Simulation summary

With rev-vdW-DF2, we obtain for the reaction TiCpCl3* → TiCl3* + (Cp)* on Si-terminated C54-TiSi2(111) (remark: this method puts whole depositions too far uphill; the surface itself rearranges) a reaction energy (each species adsorbed separately) of 0.12 eV.

With r²SCAN+rVV10//rev-vdW-DF2, we obtain for acac ligand loss from adsorbed Ru(acac)(CO) to give Ru(CO)* and acac* on Ru(10-15) (acac: acetylacetonate) (remark: this method puts whole depositions too far uphill) a reaction energy (each species adsorbed separately) of -0.15 eV.